First-principles data

compound	symmetry	case	theory	remark	result
amorphous In-Ga-Zn oxide (In:Ga:Zn = 3:2:1)	-	In atom (bonded to 5 O; to 6 O without the defect; 2.60 Å from the defect) at interstitial H (charge -1; as a hydroxyl; nearest metals Ga at 2.4 Å, Ga at 2.5 Å, In at 2.6 Å, In at 2.9 Å and Ga at 3.3 Å)	HSE06 on r2SCAN geometries	such values missed their lab check, which had only other elements; a learned potential made the glass; metals trap two of the electrons, and in HSE06 such forms are almost never as stable as charge +1	¹¹⁵In quadrupole coupling C_Q (eQV_zz/h) -280 MHz
vapor-phase GeH2 insertion into a bond of AlCl3 producing Al(GeH2Cl)Cl2	-	-	transition-state theory with Eckart tunneling on PW6B95-D3(BJ)//ωB97X-D3(BJ)	the same calculation in ωB97M-V missed its lab check on rates; in ωB97M-V at 300 °C it's limited by collisions, so only an upper bound; overstated, as the saddle lies below the reactants; may be far slower at low pressure	log₁₀ of the rate coefficient in cm³ molecule⁻¹ s⁻¹ at 100 °C in the high-pressure limit -9.5; log₁₀ of the rate coefficient in cm³ molecule⁻¹ s⁻¹ at 200 °C in the high-pressure limit -9.4; log₁₀ of the rate coefficient in cm³ molecule⁻¹ s⁻¹ at 300 °C in the high-pressure limit -9.4; log₁₀ of the rate coefficient in cm³ molecule⁻¹ s⁻¹ at 400 °C in the high-pressure limit -9.4
amorphous In-Ga-O with In:Ga = 3:1	-	O atom (bonded to 3 In and 1 Ga; 3.03 Å from the defect) at an O vacancy (charge +2; the missing O was bonded to 2 In and 1 Ga; nearest metals Ga at 2.3 Å, In at 2.5 Å, In at 2.5 Å, Ga at 2.6 Å and In at 2.9 Å)	r²SCAN	not checked against measurements; a learned potential made the glass; without the cell's charged background, about 0.2 eV higher per unit of positive charge; with the core hole its sign may differ	initial-state oxygen 1s core-electron binding energy minus its mean value in the film without defects 0.77 eV; O 1s binding energy shift in the initial-state approximation, relative to the same atom without the defect 0.04 eV
ZnTe	F-43m	O on Te's site, neutral, O relaxed off the site, 1e20 defects/cm³	HSE06 (partly with r2SCAN force constants) + T-matrix and Boltzmann transport	the same calculation in r2SCAN missed its lab check	lattice thermal conductivity κL at 200 K 10.6 W/m-K; lattice thermal conductivity κL at 400 K 6.61 W/m-K; lattice thermal conductivity κL at 600 K 4.75 W/m-K